Calculated properties

r²SCAN predicts that CdSe (F-43m) (pure shear stress on the (111) plane in the [1-10] direction) has a smallest cadmium–selenium separation at maximum stress between atoms that were neighbours at zero strain of 2.65 angstrom and a max. Cd-Se interatomic distance at max. stress (zero-strain neighbor list) of 2.71 angstrom.